Formula, Symmetry, Case, measured, Theory, Remark, Result
MgGa2Te2S2, R-3m, -, -, "r2SCAN+rVV10, averaged at 300 K", -, mean hole effective mass mh* 0.72 m_e
SrS2C2N2, "C2/m, #12", -, -, DFT-HSE06, -, calculated smallest direct gap 4.55 eV
RbOs2O8Br, P63/mmc, -, -, r2SCAN+rVV10, -, magnetic moment 0.00 μB per atom
Ru3LuB2, "P6/mmm, #191", -, -, "a learned potential, harmonic, on a structure that the potential relaxed and DFT didn't", -, "lowest zone-center optical phonon frequency (MLIP, imaginary shown as negative) -34 cm-1; maximum phonon frequency at Γ from a machine-learned interatomic potential (no NAC) 647 cm-1; minimum phonon frequency over cell-doubling q-points with a machine-learned interatomic potential (negative values denote imaginary frequencies) 28 cm-1; largest imaginary phonon frequency from a machine-learning potential (given as negative, 0 if none) -34 cm-1; MLIP maximum phonon frequency 719 cm-1"
Mn3B4, "Immm, #71", -, density = 6.12 g/cm³, DFT-r2SCAN, -, density ρ 6.07 g/cm³; cohesive energy per atom 5.31 eV per atom; DOS at EF 0.261 per eV per atom
WPdCu2Te4, "P-42m, #111", spin polarization neglected, -, DFT-r2SCAN, -, volume per atom 27.1 Å³/atom
Zn2MgY, "Fm-3m, #225", -, -, DFT-r2SCAN, -, volume per atom 19.6 Å³/atom
Zn2KAs2, "I4/mmm, #139", -, -, "phonons alone in PBEsol, at 300 K", -, electron mean free path at 300 K 6.4 nm
BiWO3, Pm-3m, -, -, DFT-r2SCAN, the magnetic order is undecided, maximum local magnetic moment 0.16 Bohr magnetons; magnetic polarization J 0.00 T; abs(P(EF)) 0.0 %; magnetic energy difference ΔE = E_other − EFM (lowest-energy other order) 0.0 meV per magnetic atom
CsYZnSe3, Cmcm, -, -, r2SCAN+rVV10, -, "lowest optic-mode frequency ω_opt,min 39 cm-1; highest phonon frequency at Γ with the non-analytical term correction 249 cm-1; total width of the hyperbolic bands 114 cm-1; lowest polar phonon frequency 39 cm-1"
BiRbS2, "R-3m, #166", -, -, r2SCAN+rVV10, -, ε(0) 41.9
GeIr2Se2S, "Pc, #7", -, -, r2SCAN+rVV10, -, volume per atom 17.7 Å³/atom